Simulation summary

1. In1 La1 Y2 [P4/mmm, no. 123]: r2SCAN meta-GGA ρ × λ (worst axis) 51.9 ×10⁻¹⁶ Ω m²